Simulation summary

[Fe(CH2N4)(OH)(H2O)4]2+ in water (octahedral, sextet, ligand bound by 1 ring N, protonated at ring N; ligand, in any protonation state: tetrazolate) was studied in ωB97M-V/SMD//B3LYP-D4 with 12 explicit outer waters, where its total IAO charge of the explicit outer hydration shell equals 0.61 e.

Within ωB97M-V/SMD//B3LYP-D4 with 12 explicit outer waters, aqueous [Cu(C7H6N2)(OH)] (linear, singlet, ligand bound by 1 ring N, protonated at ring N; ligand, in any protonation state: benzimidazole) is found to have a total IAO charge of the explicit outer hydration shell of -0.11 e.